DFT results

r2SCAN+rVV10 gives the band of the bend of SiH bonded to Ge and two Si (2 modes per cell) at the reacting site after the step SiH4(g) → SiH3* + H* (at two bonded surface atoms (bare Ge and bare Ge)) on otherwise hydrogen-terminated Si(110) surface (cell area 1.3 nm²) (remark: the product may have lower forms) a harmonic wavenumber (intensity-weighted mean) of 629 cm-1 and a harmonic wavenumber with D in place of H of 472 cm-1. PBEsol gives the band of the Hf-Cl stretch of Cl bonded to Hf (one mode per cell) at the reacting site before the step O-H* + (O)2HfCl2* → (O)3HfCl* + HCl (earlier: HfCl4 binds at O-H and loses Cl as HCl, then the grafted group loses Cl as HCl to another O-H) on amorphous SiO₂ surface carrying 4.1 × 10¹⁴ OH/cm² (cell area 1.5 nm²) (remark: such values missed their lab check in r2SCAN+rVV10; one small patch, and a learned potential made the glass; less sure, as it couples to atoms that were held) a harmonic wavenumber of 393 cm-1.